Computed values

orthorhombic Li5TlO4 (Pmmn) | DD-r2SCANH with spin-orbit coupling | computed bandgap: 4.3 eV